| Compound | Symmetry | System | Method | Result | experiment |
|---|---|---|---|---|---|
| hexagonal TeSO | #189 | - | r2SCAN+rVV10 | ρ 4.08 g/cm^3; decomposition energy ΔE_d (compound minus competing phases) 301 meV atom⁻¹; cohesion energy 3.11 eV atom⁻¹; total density of states (TDOS) at E_F 0.28 per eV per atom | - |
| monoclinic Hf2NiGe | #11 | - | DFT (r2SCAN) | ρ 11.71 g/cm^3; decomposition energy ΔE_d (compound minus competing phases) 39 meV atom⁻¹; cohesion energy 5.97 eV atom⁻¹; total density of states (TDOS) at E_F 0.61 per eV per atom | - |
| cubic strontium iodide (SrI2) | #225 | - | DFT (r2SCAN) | ρ 4.36 g/cm^3; decomposition energy ΔE_d (compound minus competing phases) 54 meV atom⁻¹; cohesion energy 3.34 eV atom⁻¹ | SrI2 (Pbca): density 4.4 g/cm³ (298 K), cohesive energy 3.23 eV per atom (heats of formation) |
| monoclinic Pb2ZrO5 | #14 | - | r2SCAN+rVV10 | ρ 8.55 g/cm^3; decomposition energy ΔE_d (compound minus competing phases) 41 meV atom⁻¹ | - |
| Ti2CrMn2C2 | I4/mmm | - | DFT (r2SCAN) | ρ 5.66 g/cm^3; decomposition energy ΔE_d (compound minus competing phases) 24 meV atom⁻¹; cohesion energy 5.47 eV atom⁻¹; total density of states (TDOS) at E_F 0.43 per eV per atom | - |
| orthorhombic HfTa2Sn3 | #69 | - | DFT (r2SCAN) | ρ 11.77 g/cm^3; decomposition energy ΔE_d (compound minus competing phases) 26 meV atom⁻¹; cohesion energy 5.48 eV atom⁻¹; total density of states (TDOS) at E_F 0.39 per eV per atom | - |
| monoclinic GeNbO4 | #9 | - | DFT (r2SCAN) | ρ 4.95 g/cm^3; decomposition energy ΔE_d (compound minus competing phases) 57 meV atom⁻¹; cohesion energy 5.92 eV atom⁻¹ | - |
| trigonal Ba2GeO3 | #147 | - | DFT (r2SCAN) | ρ 5.58 g/cm^3; decomposition energy ΔE_d (compound minus competing phases) 57 meV atom⁻¹; cohesion energy 5.22 eV atom⁻¹ | - |
| Sr3LaScN4 | P21/c | - | r2SCAN+rVV10 | ρ 4.88 g/cm^3; decomposition energy ΔE_d (compound minus competing phases) 23 meV atom⁻¹; cohesion energy 4.96 eV atom⁻¹ | - |
| hexagonal Co3Rh | #194 | - | DFT (r2SCAN) | ρ 9.98 g/cm^3; decomposition energy ΔE_d (compound minus competing phases) 19 meV atom⁻¹; cohesion energy 4.90 eV atom⁻¹; total density of states (TDOS) at E_F 0.71 per eV per atom | - |
| Ge3O5 | P21/c | - | DFT (r2SCAN) | ρ 5.66 g/cm^3; decomposition energy ΔE_d (compound minus competing phases) 33 meV atom⁻¹; cohesion energy 4.90 eV atom⁻¹ | - |
| triclinic TaSbO5 | #2 | non-spin-polarized | r2SCAN+rVV10 | ρ 7.79 g/cm^3; cohesion energy 5.96 eV atom⁻¹ | - |